Computed values

Q: What does binary-encounter-Bethe (BEB) theory on G0W0 levels//ωB97X-D3(BJ) give for gaseous FeF2(CO)2 (name: dicarbonyldifluoroiron) (remark: not checked against measurements)?
A: The electron-impact ionization rate coefficient (Maxwellian electrons, kT = 2 eV) is 1.1e-16 m³/s, the electron-impact ionization rate coefficient (Maxwellian electrons, kT = 3 eV) is 1.1e-15 m³/s, the electron-impact ionization rate coefficient (Maxwellian electrons, kT = 5 eV) is 8.9e-15 m³/s and the electron-impact ionization rate coefficient (Maxwellian electrons, kT = 10 eV) is 5.8e-14 m³/s.

Q: What does transition-state theory on rev-vdW-DF2 on r2SCAN+rVV10 geometries give for one Kr atom in non-crystalline InGaZnO$_4$ (remark: not checked against measurements; a learned potential made the glass; uncertain by an order of magnitude or more; a real film may be far more permeable; in some cells a lower path may be missing, or the gas only turns or shifts at the saddle, or one of the path's saddles is unconfirmed, so the barrier may be too low)?
A: The log10 of the permeability in mol/(m s Pa) (dilute gas, 25 °C, median over 5 cells) is -99.1, the log10 of the permeability in mol/(m s Pa) (dilute gas, 200 °C, median over 5 cells) is -67.8 and the log10 of the permeability in mol/(m s Pa) (dilute gas, 400 °C, median over 5 cells) is -52.0.

Task: estimate the ωB97X-D3(BJ) result for the transition state of the gas-phase ligand exchange PtH(MeCp)(CH3)2 + AlH3 → PtH2(MeCp)(CH3) + AlH2(CH3) (singlet path, step 1 of 2).
Answer: Pt-C distance (bond that the reaction breaks) 2.12 Å, Pt-C Mayer bond order (bond that the reaction breaks) 0.73, Al-H distance (bond that the reaction breaks) 1.60 Å, Al-H Mayer bond order (bond that the reaction breaks) 0.79, Pt-H distance (bond that the reaction forms) 2.38 Å and Pt-H Mayer bond order (bond that the reaction forms) 0.11

Task: estimate the r2SCAN on HSE06 geometries result for the (C$_{B}$–V$_{B}$) defect complex in h-BN [P6$_3$/mmc] (at the measured lattice, charge 0, spin 1, about Cs symmetry, nucleus: C with 3 N at 1.30 to 1.40 Å, part of the defect, 3.97 Å from the atom with the most spin) (remark: not fully relaxed).
Answer: net spin on the atom (in its Voronoi cell) -0.007 electrons

Q: What does ωB97M-V//ωB97X-D3(BJ) give for gas-phase abstraction from Cu(dmap)2 by atomic H to form Cu(CH$_3$N(CH$_3$)CH$_2$C(CH$_3$)O)(dmap) and H$_2$ (dmap: 1-dimethylamino-2-propoxide) (remark: spin-contaminated)?
A: The Eckart tunneling factor at the highest transition state (100 °C) is 1.1, the Eckart tunneling factor at the highest transition state (200 °C) is 1.1, the Eckart tunneling factor at the highest transition state (300 °C) is 1 and the Eckart tunneling factor at the highest transition state (400 °C) is 1.

Q: What does DFT (r2SCAN) give for the (Si$_{In}$–V$_{In}$) defect complex in CuAu-I ordered InGaAs$_2$ (In and Ga in alternate (001) planes (the real alloy is mostly random), charge -2, Cs symmetry, local vibrational mode: the highest of 3)?
A: The isotope shift of the harmonic wavenumber (³⁰Si in place of ²⁸Si at the defect's Si) is -10.0 cm-1.

Task: estimate the PBE0-D3(BJ)//ωB97X-D3(BJ) result for the gas-phase conversion of BBr$_3$ to BBr$_2$N(CH$_3$)$_2$ via protonolysis by HN(CH$_3$)$_2$ with release of HBr.
Answer: reaction enthalpy at 298 K -78.4 kJ/mol

Task: estimate the rev-vdW-DF2 result for the cleavage of adsorbed SiH$_4$ to adsorbed SiH$_3$ plus adsorbed H on Ru/Si-terminated CsCl-type RuSi(110) precovered to 2.1 tmm per nm² (0.97 nm² cell, tmm: trimethylenemethane) (remark: this method missed its lab check on clean surfaces' barriers; it may split as it lands).
Answer: activation barrier from the adsorbed reactant 0.31 eV

Task: estimate the result of a mean-field microkinetic model on r2SCAN+rVV10//rev-vdW-DF2 (worse than guessing on published processes) for thermal ALD of Ru on Ru(10-15) from Ru(dmpd)2, then O3, then H2 (doses: 10 Pa for 2 s then 100 Pa for 10 s then 100 Pa for 10 s, with 5 s purges, dmpd: 2,4-dimethylpentadienyl) (remark: this model missed its lab check; every site acts as a step edge in the model; the precursor already loosens a ligand as it lands; the model has no sink for the precursor's carbon, so any that stays limits growth; no growth of Ru; that may be false, as this functional puts deposition too far uphill; a gap in growth may be false, as a full layer can jam in the model).
Answer: net Ru growth per cycle (100 °C) 0.0077 atoms/nm²

Task: estimate the hybrid DFT (HSE06) result for the (Nb$_{Zr}$–Y$_{Zr}$) defect complex in monoclinic ZrO$_2$ [P2$_1$/c] (ground-state structure at each charge state q) (remark: the supercell may bias an open shell's anisotropy; not checked against measurements).
Answer: change in formation energy at a hydrostatic volume change of -1.5% (charge +1, Fermi level at the valence band top) 39 meV, change in formation energy at a hydrostatic volume change of +1.5% (charge +1, Fermi level at the valence band top) -69 meV, change in formation energy at -2% biaxial strain in the (001) plane (charge +1, Fermi level at the valence band top) 4 meV, change in formation energy at +2% biaxial strain in the (001) plane (charge +1, Fermi level at the valence band top) -98 meV, change in formation energy at -1% strain under uniaxial stress along [100] (charge +1, Fermi level at the valence band top) 1 meV and change in formation energy at +1% strain under uniaxial stress along [100] (charge +1, Fermi level at the valence band top) -11 meV

Q: What does DFT (PBEsol) give for SrTiO$_3$ in the perovskite structure with 6 Ba and 6 Zr substituting for Sr and Ti, respectively, per 8 f.u. (SG Cm, 1 SQS, stress = 0, pseudocubic a ≤ b ≤ c) (remark: not checked against measurements; the cell is polar, so this may be a frozen ferroelectric's response; omits the quantum motion that keeps real SrTiO3 non-polar; includes local shifts around the defects)?
A: The ionic polarization from formal charges is 8.6 μC/cm².

Task: estimate the r2SCAN ΔSCF on r2SCAN+rVV10 geometries result for an O atom (bonded to C and Si) of intact adsorbed Si(OEt)4 on clean TiN(100) (surface coverage 0.86 nm⁻²) (remark: its lab check passed, but had no case like this; the hole is probably overscreened in this small cell).
Answer: core-level O 1s binding energy (from the Fermi level, calibrated to one measured line) 533.18 eV

Task: estimate the LAK on r2SCAN geometries result for an O atom (bonded to 2 Ga and 1 Zn; 3.51 Å from the defect) at interstitial H (charge -1; as a hydroxyl; nearest metals Zn at 2.4 Å, Zn at 2.5 Å, Ga at 2.6 Å, Ga at 2.8 Å and Zn at 3.0 Å) in non-crystalline Ga-Zn oxide of metal composition Ga:Zn = 1:1 (remark: such values missed their lab check; a learned potential made the glass; metals trap two of the electrons; includes a lasting rearrangement of the glass).
Answer: quadrupole coupling C_Q of ¹⁷O -4.76 MHz

Q: What does hybrid DFT (HSE06) give for Se$_{O}$ in beta-Ga$_2$O$_3$ [C2/m] (at the O site with 3 Ga neighbors (average distance 1.91 Å), spin moment 0 μB in the +4 charge state and 1 μB in the +3 charge state, with the +4 charge state in a metastable structure) (remark: it has rearranged away from the named sites; one charge is never the lowest (negative U); an unsure charge correction; such values missed their lab check)?
A: The relaxation energy (charge +4, from the geometry of charge +3) is 2.31 eV, the Huang Rhys factor (charge +4, from the geometry of charge +3) is 46, the effective phonon energy (charge +4, along the +4/+3 configuration coordinate) is 47 meV, the relaxation energy (charge +3, from the geometry of charge +4) is 2.05 eV, the Huang Rhys factor (charge +3, from the geometry of charge +4) is 74 and the effective phonon energy (charge +3, along the +4/+3 configuration coordinate) is 25 meV.

Q: What does DD-PBE0 on HSE06 geometries give for F on O's site next to Y on Hf's site in monoclinic HfO2 [P21/c] (charge -1, spin 1/2, on the O site with 3 Hf at a mean 2.08 Å, about C1 symmetry, nucleus: Hf with 7 O at 2.05 to 2.24 Å, 3.37 Å from the atom with the most spin) (remark: hardly checked against measurements for such a metal; the orbital term is left out, and may be large; the isotropic part lacks core polarization)?
A: The isotropic ¹⁷⁷Hf hyperfine coupling a is 19.1 MHz and the axial ¹⁷⁷Hf hyperfine coupling b (A∥ = a + 2b) is -0.98 MHz.

Task: estimate the hybrid DFT (HSE06) result for O interstitial near the o-Hf$_{0.5}$Zr$_{0.5}$O$_2$(100)/a-SiO$_2$ interface (4.8 Å inside a-SiO$_2$ from interface 1, Si coordination number 2 (q = 0) and 2 (q = -2)) (remark: one site in one model; a metastable level; the defect moves or rebonds away from this site; its depth differs with its charge; this method missed its lab check).
Answer: transition level above valence band of orthorhombic Hf0.5Zr0.5O2 (0/-1) 3.35 eV, transition level below conduction band of orthorhombic Hf0.5Zr0.5O2 (0/-1) 2.22 eV, transition level above valence band of amorphous SiO2 (0/-1) 3.95 eV, transition level below conduction band of amorphous SiO2 (0/-1) 3.53 eV, transition level above valence band of orthorhombic Hf0.5Zr0.5O2 (-1/-2) 3.08 eV and transition level below conduction band of orthorhombic Hf0.5Zr0.5O2 (-1/-2) 2.49 eV

Q: What does DFT (r2SCAN) give for an O atom (bonded to 4 In; 3.00 Å from the defect) at an O vacancy holding one H (charge -1; as H on metal; the missing O was bonded to 3 In and 1 Ga; nearest metals In at 1.8 Å, Ga at 1.9 Å, In at 2.4 Å, In at 2.8 Å and In at 3.4 Å) in amorphous 10:1:1 indium-gallium-zinc oxide (remark: not checked against measurements; a learned potential made the glass; it may ionize in a larger cell; metals trap two of the electrons, and in HSE06 such forms are almost never as stable as charge +1; without the cell's charged background, about 0.2 eV higher per unit of positive charge; with the core hole its sign may differ)?
A: The initial-state O 1s binding-energy shift (relative to its element's mean in the defect-free film) is -0.29 eV and the initial-state O 1s binding-energy shift (relative to the same atom without the defect) is -0.10 eV.

Task: estimate the PBEsol on HSE06 geometries result for Tc$_{Sn}$ in rutile SnO$_2$ [P4$_2$/mnm] (charge +1, spin 1, about C2h symmetry, nucleus: O with 3 Sn at 2.05 to 2.08 Å, 3.79 Å from the atom with the most spin, mean of 4 alike).
Answer: isotropic ¹⁷O hyperfine coupling a -6.40 MHz, axial ¹⁷O hyperfine coupling b (A∥ = a + 2b) -0.81 MHz, quadrupole coupling eQVzz/h of ¹⁷O 6.57 MHz and net spin on the atom (in its Voronoi cell) 0.014 electrons

Q: What does rev-vdW-DF2 give for cyclo[CH2CH2CH2CH2CH2] adsorbed on Rh(100) (remark: this method missed its lab check on binding energies)?
A: The harmonic free energy of adsorption at 10 Pa (200 °C) is 0.47 eV, the harmonic free energy of adsorption at 10 Pa (300 °C) is 0.72 eV and the harmonic free energy of adsorption at 10 Pa (400 °C) is 0.96 eV.

Task: estimate the DFT (r2SCAN) result for Al- and Mo-codoped o-HfO$_2$ (Pca2₁), Al at 6.25% and Mo at 3.12% of the cation sublattice (fully relaxed, single Hf$_{29}$Al$_2$MoO$_{64}$ SQS) (remark: not checked against measurements; uncertain, as one strain is very soft).
Answer: Hill bulk modulus 139 GPa and Hill shear modulus 90 GPa

Q: What does r2SCAN+rVV10 give for zb-ZnS:Ca with Ca on 25% of cation sites (fully relaxed, single Zn$_{36}$Ca$_{12}$S$_{48}$ SQS)?
A: The volume per cation site is 42.82 Å³.

Task: estimate the HSE06 ΔSCF on r2SCAN+rVV10 geometries result for a surface Al atom (bonded to F and 4 O, and to F of the adsorbate; 1.9 Å below the adsorbate-free surface's top heavy atom) beside intact adsorbed hexafluorobutadiene on non-crystalline Al$_2$O$_3$ carrying 7.2 fluorine atoms per nm² of surface (surface coverage 0.90 nm⁻²) (remark: its lab check passed, but had no case like this; one small patch, and a learned potential made the glass; the surface is metastable, as it has a lower form; its calibration, in a metal, may not carry over).
Answer: core-level Al 2p3/2 binding energy (from the vacuum level of the adsorbate-free surface, calibrated to one measured line) 82.07 eV

Q: What does DFT (r2SCAN) give for the Co_Cu–P_Cu defect pair in cubic Cu [Fm$\bar{3}$m] (separated by 3.59 Å, their lattice sites by 3.57 Å, 4 host atoms adjacent to both, 108-site supercell) (remark: this method missed its lab check on indium's pairs in Cu and Ag; a lower filling of the d orbitals may be missing)?
A: The binding energy (positive if they attract) is -0.043 eV.

Task: estimate the PBEsol on r2SCAN geometries result for Rh migration by the vacancy mechanism in Ta2AlC [P63/mmc] (on Al's site, paired with a vacancy of Al) (remark: the same calculation in r2SCAN missed its lab check).
Answer: activation energy of diffusion at a fixed vacancy concentration 0.87 eV

Task: estimate the r2SCAN molecular dynamics result for one impact of a neutral 50 eV Ar atom on Cl-covered GaN(0001), θ = 0.75 per top Ga atom (along the surface normal, aimed 0.1 Å off the outermost atom (Cl), line of flight 0.13 Å from Cl located 2.1 Å above the top and 0.40 Å from Ga at the top, substrate at 0 K, depths positive below the host's highest atom, negative above) (remark: one trajectory, not a mean).
Answer: kinetic energy of the slab (at 453.4 fs) 14.21 eV

Task: estimate the PBEsol ΔSCF on r2SCAN geometries result for the (C$_{O}$–Ti$_{Hf}$) defect complex in HfZrO$_4$ [Pc] (polar orthorhombic phase, Hf and Zr in alternate (001) planes, charge -2, on the O site with 2 Hf at 2.12 to 2.24 Å and 2 Zr at 2.15 to 2.26 Å, atom: C with 1 Ti at 1.88 Å, 2 Zr at 2.16 to 2.21 Å and 1 Hf at 2.21 Å, part of the defect) (remark: such values missed their lab check).
Answer: core-level C 1s binding-energy shift (relative to C on O's site at charge -2) 0.48 eV

Task: estimate the PBEsol on HSE06 geometries result for Mo$_{In}$ in bixbyite In$_2$O$_3$ [Ia$\bar{3}$] (charge +1, spin 1, on the In site with 6 O at a mean 2.19 Å, about C2 symmetry, nucleus: In with 6 O at 2.13 to 2.26 Å, 3.38 Å from the atom with the most spin, mean of 2 alike) (remark: the isotropic part lacks core polarization).
Answer: isotropic ¹¹⁵In hyperfine coupling a 161 MHz and axial ¹¹⁵In hyperfine coupling b (A∥ = a + 2b) 2.37 MHz

Q: What does LAK on r2SCAN geometries give for InSb (F-43m) with Sn on 6.25% of the In sites (9.0×10²⁰ cm⁻³) (periodic array of neutral dopants, at the undoped r2SCAN+rVV10 lattice, no spin-orbit coupling) (remark: the same calculation in HSE06 missed its lab check)?
A: The rise of the absorption edge (undoped host with as many electrons in rigid bands) is 1.071 eV, the optical effective mass (undoped host with as many electrons in rigid bands) is 0.210 m_e and the unscreened plasma energy (undoped host with as many electrons in rigid bands) is 2.43 eV.

Q: What does RPBE give for the (S$_{Ge}$–V$_{Ge}$) defect complex in Ge-I (experimental lattice constants, q = -2, C_3v point group)?
A: The mean distance from S to 3 Ge neighbours (for the defect's S, 64-site cell, one k-point) is 2.433 Å.

Task: estimate the DFT (r2SCAN) result for a Ga atom (bonded to 4 O; 2.91 Å from the defect) at an O vacancy with one H 2.1 Å away (charge -1; as H on metal; the missing O was bonded to 2 In and 1 Ga; the metals nearest to the vacant site are Ga at 1.6 Å, In at 2.0 Å, In at 2.2 Å, In at 3.7 Å and Ga at 3.7 Å) in non-crystalline In-Ga oxide of metal composition In:Ga = 1:1 (remark: such values missed their lab check; a learned potential made the glass; it may ionize in a larger cell; metals trap two of the electrons, and in HSE06 such forms are almost never as stable as charge +1).
Answer: quadrupole coupling C_Q of ⁷¹Ga 19.1 MHz and field-gradient asymmetry η 0.34

Task: estimate the TASK result for hexagonal TiRuP [P$\bar{6}$2m] (remark: not checked against measurements; the lattice has imaginary phonons at 295 K in one or more functionals).
Answer: Fermi surface area summed over both spins 20.0 Å⁻², mean Fermi velocity 2.25 ×10⁵ m/s and density of states at the Fermi level 1.01 states/(eV atom)

Q: What does r2SCAN molecular dynamics give for one impact of a neutral 50 eV Ar atom on Mo(110) surface with θ_O = 0.5 ML in threefold hollow sites and (2×1) order (perpendicular incidence, target point 0.1 Å from the highest Mo, line 1.77 Å from O lying 1.1 Å above the top and 1.78 Å from O lying 1.1 Å above the top, substrate at 0 K) (remark: one trajectory, not a mean)?
A: The kinetic energy of the atoms that stay (at the run's end, after 457 fs) is 7.61 eV, the gain in potential energy (at the run's end, after 457 fs) is 12.39 eV and the energy carried off by the damping that stands for the surrounding solid (at the run's end, after 457 fs) is 16.14 eV.